First-principles data

Formula; Symmetry; Case; Functional; Result; lab value
Al4TeSe2S; P3m1, trigonal; under +2.25% shear between [1-100] and [0001]; PBE+D3(BJ); lowest optical phonon frequency at Γ (imaginary shown as negative) 21.96 cm⁻¹; -
Zn4SSe2Te; P3m1, trigonal; -; DFT-r2SCAN; lowest optical phonon frequency at Γ (imaginary shown as negative) 38.57 cm⁻¹; -
KO3Br; R3m, rhombohedral; biaxially strained by -2% in the (0001) plane; DFT-PBE; "lowest optical phonon frequency at Γ (imaginary shown as negative) 67.14 cm⁻¹; orientationally averaged electronic relative permittivity ε_r,∞ 2.753; static refractive index n(0) averaged over directions 1.659; extraordinary minus ordinary refractive index -0.137"; unstrained KO3Br (trigonal, R3m): refractive index 1.678 (at 589 nm, in the basal plane)
RbSr2AsI2; P-6m2, hexagonal; -; DFT-PBEsol; lowest optical phonon frequency at Γ (imaginary shown as negative) 42.29 cm⁻¹; -
CsYV2O6; P4/mmm, tetragonal; -; PET-OMat-S (machine-learned potential); lowest optical phonon frequency at Γ (imaginary shown as negative) -232.8 cm⁻¹; -
InTiO3; Pm-3m, cubic; -; DFT-r2SCAN; lowest optical phonon frequency at Γ (imaginary shown as negative) -186.3 cm⁻¹; -
LaCu2; P6/mmm, hexagonal; -; DFT-PBE; lowest optical phonon frequency at Γ (imaginary shown as negative) 111.5 cm⁻¹; -
NbS2 (niobium disulfide); -; 2D sheet; DFT-PBE; lowest optical phonon frequency at Γ (imaginary shown as negative) 217.7 cm⁻¹; -